Task: estimate the DFT-r2SCAN result for B$_{29}$Co$_{71}$ metallic glass (remark: a learned potential made the glass; this method failed its lab check).
Answer: vibrational thermal conductivity at 300 K 0.90 W/(m K)

Task: estimate the DFT-r2SCAN result for B$_{16}$Fe$_{67}$Si$_{12}$Ta$_{5}$ metallic glass (remark: a learned potential made the glass; this method failed its lab check).
Answer: vibrational thermal conductivity at 300 K 0.78 W/(m K)

Q: What does DFT-r2SCAN give for amorphous Fe54Co34Zr12 (remark: a learned potential made the glass; some cells are partly ordered; this method failed its lab check)?
A: The vibrational thermal conductivity at 300 K is 0.88 W/(m K).

Task: estimate the DFT-r2SCAN result for B$_{14}$Fe$_{57}$Ni$_{12}$Si$_{17}$ metallic glass (remark: a learned potential made the glass; this method failed its lab check).
Answer: vibrational thermal conductivity at 300 K 0.86 W/(m K)

Task: estimate the DFT-r2SCAN result for amorphous Fe74Zr17C9 (remark: a learned potential made the glass; this method failed its lab check).
Answer: vibrational thermal conductivity at 300 K 0.78 W/(m K)

Q: What does DFT-r2SCAN give for B$_{33}$Co$_{62}$Ni$_{5}$ metallic glass (remark: a learned potential made the glass; this method failed its lab check)?
A: The vibrational thermal conductivity at 300 K is 0.91 W/(m K).

Q: What does DFT-r2SCAN give for B$_{20}$Co$_{75}$Ta$_{5}$ metallic glass (remark: a learned potential made the glass; this method failed its lab check)?
A: The vibrational thermal conductivity at 300 K is 0.86 W/(m K).

Q: What does DFT-r2SCAN give for B$_{17}$Ni$_{83}$ metallic glass (remark: a learned potential made the glass; this method failed its lab check)?
A: The vibrational thermal conductivity at 300 K is 0.99 W/(m K).

Task: estimate the DFT-r2SCAN result for Co$_{0.9}$P$_{0.1}$ metallic glass (remark: a learned potential made the glass; some cells are partly ordered; this method failed its lab check).
Answer: vibrational thermal conductivity at 300 K 0.98 W/(m K)

Q: What does DFT-r2SCAN give for B$_{26}$Co$_{62}$Si$_{12}$ metallic glass (remark: a learned potential made the glass; this method failed its lab check)?
A: The vibrational thermal conductivity at 300 K is 0.87 W/(m K).

Task: estimate the DFT-r2SCAN result for B$_{23}$C$_{6}$Fe$_{71}$ metallic glass (remark: a learned potential made the glass; this method failed its lab check).
Answer: vibrational thermal conductivity at 300 K 0.90 W/(m K)

Task: estimate the DFT-r2SCAN result for amorphous Co66Hf16Nb11Ta7 (remark: a learned potential made the glass; some cells are partly ordered; this method failed its lab check).
Answer: vibrational thermal conductivity at 300 K 0.58 W/(m K)